Calculated properties

| formula | symmetry | case | theory | remark | quadrupole coupling eQVzz/h of ⁹³Nb [MHz] | field-gradient asymmetry η |
|---|---|---|---|---|---|---|
| monoclinic HfO2 | P2_1/c | Mg atom occupying a Hf lattice site paired with a Nb atom occupying a Hf lattice site, charge 0, spin 1/2, about C1 symmetry, nucleus: Nb with 7 O at 1.84 to 2.31 Å, part of the defect, 4.24 Å from the atom with the most spin | DFT-HSE06 | not checked against measurements; this charge is never the stable one | -52.1 | 0.53 |
| baddeleyite (ZrO2) | - | Nb atom occupying a Zr lattice site paired with a vacancy on the O sublattice, charge +2, spin 1/2, on the O site with 3 Zr at a mean 2.09 Å, about C1 symmetry, nucleus: Nb with 6 O at 1.93 to 2.24 Å, part of the defect and with the most spin | DFT-HSE06 | not checked against measurements | 87.2 | 0.87 |